DFT results

| Crystal | Symmetry | observed | Method | Result |
|---|---|---|---|---|
| CrTaSe4 | Cmmm | - | GGA-PBE | volume 22.6 Å³/atom |
| clausthalite (PbSe) | - | smallest direct gap = 0.29 eV (rocksalt, 300 K, direct) | GW (G0W0 from LDA) | calculated smallest direct gap 0.519 eV |